Task: estimate the AM05 result for the (101) surface of RhNi2Zn3 (P4/mmm) (11.0 Å film).
Answer: work function 4.0 eV

Q: What does r²SCAN give for Ag$_{\mathrm{Cu}}$ in stannite SnHgCu$_{2}$Te$_{4}$ (sublattice concentration 1/8)?
A: The calculated gap between filled and empty levels is 0.000 eV.

Q: What does r²SCAN give for Tl2VF6 (Fm-3m)?
A: The net magnetic moment is 0.1 μB per atom.

Q: What does GGA-PBEsol give for Mn$_{4}$WNb(10$\bar{1}$0) (P$\bar{3}$m1) (d$_{slab}$ = 8.1 Å)?
A: The mean distance to the nearest neighbour is 2.406 Å, the distance between the film's outermost nuclei is 7.264 Å and the shortest distance between two atoms is 2.190 Å.

Q: What does r²SCAN give for In5P3Sb2 (C2)?
A: The hole mass (harmonic mean over directions) is 0.095 m_e.

Task: estimate the r²SCAN result for RhFeS$_{4}$(001) (P2$_{1}$/c) (d$_{slab}$ = 11.0 Å).
Answer: net magnetic moment 0.2 μB per atom

Q: What does GGA-PBEsol give for Co$_{4}$RhTi$_{5}$ (P4/mmm) (remark: doubtful)?
A: The density of states within about 0.2 eV of the Fermi level is 1.099 states/eV per atom.

Q: What does rVV10 give for CdLiPSe$_{4}$ (I$\bar{4}$) (remark: doubtful)?
A: The mean electron effective mass is 1.23 electron masses.

Q: What does HSE06 give for V$_{\mathrm{Zn}}$[0] (site 1 of 5) in Zn$_{5}$CdMg$_{2}$O$_{8}$ (P3m1) (64-atom supercell)?
A: The calculated widest gap near the Fermi level is 0.774 eV, the calculated gap between filled and empty levels is 0.554 eV, the net spin moment of the cell is 2 μB and the largest spin moment on one atom is 0.595 μB.

Q: What does rev-vdW-DF2 give for Al$_{8}$Cu(100) (I4/mmm) (d$_{slab}$ = 8.4 Å)?
A: The work function is 3.8 eV.

Q: What does GGA-PBEsol give for MgZrGa2 (P4/mmm)?
A: The density of states within about 0.4 eV of the Fermi level is 0.325 states/eV per atom.

Task: estimate the GGA-PBEsol result for IrFe$_{7}$(100) (I4/mmm) (d$_{slab}$ = 10.1 Å).
Answer: calculated band gap 0.0 eV

Task: estimate the r²SCAN result for Hg$_{\mathrm{In}}$ (site 1 of 3) in Al$_{3}$GaIn$_{3}$P$_{7}$ (R3m) (sublattice concentration 1/9).
Answer: substitution energy 1.7 eV

Task: estimate the r²SCAN result for Ni$_{2}$Co$_{3}$Ir(11$\bar{2}$0) (P3m1) (d$_{slab}$ = 7.7 Å).
Answer: net magnetic moment 1.3 μB per atom

Task: estimate the PET-OMat-S (machine-learned potential) result for In$_{4}$BaGe$_{2}$(001) (P4$_{2}$/mnm) (d$_{slab}$ = 6.7 Å).
Answer: surface energy 0.4 J/m²

Q: What does r2SCAN+rVV10 give for a sheet of NiBi2F8?
A: The largest spin moment on one atom is 1.750 μB.